Calculated properties

Calculations on an ordered alloy formed by replacing 1 out of every 32 Si atoms with C in Si (elemental silicon) (space group No. 227) (electrically neutral I-43m cell of Si31C, tensile test along [111], fully relaxed apart from the imposed strain) with RPBE yield a true stress σ at a tensile strain of 11.2% of 15.9 GPa, a true stress σ at a tensile strain of 11.9% of 16.4 GPa and a true stress σ at a tensile strain of 12.2% of 16.4 GPa.
With DFT-r2SCAN, we obtain for an ordered alloy formed by replacing 1 out of every 2 Al atoms with Y in AlN (aluminium nitride) (space group No. 186) (wurtzite, charge-neutral AlYN2 supercell, space group P3m1, Y occupying entire (0001) planes, uniaxial tension along [0001], other stress components relaxed) a true stress σ at a tensile strain of 1% of 1.47 GPa, a true stress σ at a tensile strain of 2.5% of 3.92 GPa, a true stress σ at a tensile strain of 5% of 8.49 GPa, a true stress σ at a tensile strain of 7.5% of 13.4 GPa, a true stress σ at a tensile strain of 10% of 18.1 GPa and a true stress σ at a tensile strain of 12.5% of 22.2 GPa.